Compound	Space group	Method	Distance to the next valence band [eV]
C11H17N3O4S	P-1, #2	r2SCAN+rVV10	0.01